1. Ca$_2$La$_2$Ir (P4/mmm, tetragonal): r²SCAN density of states at the Fermi energy including spin-orbit interaction 0.74 per eV per atom, E$_{coh}$ (SOC) 4.01 eV atom⁻¹
2. Na$_2$MgGeBr$_6$ (R3, rhombohedral): r2SCAN + SOC energy separation of the spin-split valence bands 14 meV, α (VB spin splitting) 0.10 eV Å, conduction band spin-splitting energy 0.00 meV, linear spin-splitting coefficient of the conduction band 0.06 eV Å
3. Y$_4$Co$_2$Sn$_5$ (C2/m, monoclinic): r²SCAN G 42.3 GPa, Young's modulus of elasticity 106 GPa, Poisson ratio 0.26, calculated density 6.84 g/cm³, bulk modulus 72.5 GPa, universal anisotropy factor A$_U$ 0.21
4. Fe$_2$Ta$_2$O$_7$ (C2/m, monoclinic): r2SCAN+U occupation n_3d per Fe atom 6.2, VBM-referenced center of mass of the occupied Fe 3d partial DOS -3.46 eV, occupation n_5d per Ta atom 2.4, VBM-referenced center of mass of the occupied Ta 5d partial DOS -5.43 eV, occupation n_2p per O atom 5.0, VBM-referenced center of mass of the occupied O 2p partial DOS -4.28 eV